DFT results

| formula | space group | case | method | remark | isotropic ⁹¹Zr hyperfine coupling a [MHz] |
|---|---|---|---|---|---|
| monoclinic ZrO2 | P21/c | F on O's site next to La on Zr's site, charge +1, spin 1/2, on the O site with 3 Zr at a mean 2.09 Å, about C1 symmetry, nucleus: Zr with 7 O at 2.03 to 2.32 Å, 3.95 Å from the atom with the most spin | HSE06 | a lower, rearranged state exists; the isotropic part is numerically unsure by about 3 MHz; the isotropic part lacks core polarization | -6.41 |
| alpha-quartz SiO2 | P3221 | Zr on Si's site next to interstitial Cu, charge 0, spin 1/2, about C1 symmetry, nucleus: Zr with 4 O at 1.93 to 2.00 Å and 1 Cu at 2.61 Å, part of the defect, 2.61 Å from the atom with the most spin | PBEsol on HSE06 geometries | hardly checked against measurements for such a metal; this charge is never the stable one; the isotropic part is numerically unsure by about 3 MHz; the isotropic part lacks core polarization | -145 |
| ordered Hf0.5Zr0.5O2 | Pc | Al-on-Zr substitution adjacent to the H interstitial, polar orthorhombic phase, Hf and Zr in alternate (001) planes, charge +1, spin 1/2, about C1 symmetry, nucleus: Zr with 7 O at 2.04 to 2.25 Å, 2.04 Å from the atom with the most spin | PBEsol on HSE06 geometries | a lower, rearranged state exists; the isotropic part is numerically unsure by about 3 MHz; the isotropic part lacks core polarization | 10.7 |
| zircon-type ZrSiO4 | - | N-on-O substitution adjacent to a N-on-O substitution, charge -1, spin 1/2, about C1 symmetry, nucleus: Zr with 7 O at 2.13 to 2.30 Å and 1 N at 2.16 Å, 2.16 Å from the atom with the most spin | r²SCAN on HSE06 geometries | this charge is never the stable one; the isotropic part is numerically unsure by about 3 MHz; the isotropic part lacks core polarization; in a test radical the isotropic part was over 25% off the all-electron value | 13.6 |
| cubic Y2O3 | Ia-3 | F on O's site next to Zr on Y's site, charge -1, spin 1/2, on the Y site with 6 O at a mean 2.28 Å, about C1 symmetry, nucleus: Zr with 5 O at 2.07 to 2.44 Å, part of the defect, 3.94 Å from the atom with the most spin | r²SCAN on HSE06 geometries | hardly checked against measurements for such a metal; the isotropic part is numerically unsure by about 3 MHz; the isotropic part lacks core polarization; in a test radical the isotropic part was over 25% off the all-electron value | -0.47 |
| hexagonal La2O3 | P-3m1 | N on O's site next to Zr on La's site, charge +1, spin 1/2, on the O site with 6 La at a mean 2.73 Å, about C1 symmetry, nucleus: Zr with 5 O at 2.05 to 2.22 Å and 1 N at 2.34 Å, part of the defect, 2.34 Å from the atom with the most spin | HSE06 | this charge is never the stable one; the isotropic part is numerically unsure by about 3 MHz; the isotropic part lacks core polarization | 8.81 |
| wurtzite AlN | - | O-on-N substitution adjacent to a Zr-on-Al substitution, charge +1, spin 1/2, about Cs symmetry, nucleus: Zr with 4 N at 2.04 to 2.69 Å and 1 O at 2.20 Å, part of the defect and with the most spin | HSE06 | hardly checked against measurements for such a metal; much of the isotropic part may be the PAW potential's error; the isotropic part is numerically unsure by about 3 MHz; the orbital term is left out, and may be large; the isotropic part lacks core polarization | 101 |